Ce2Ru2Al [Cmce] was studied in r²SCAN, where its formation energy per atom equals -0.5 eV per atom.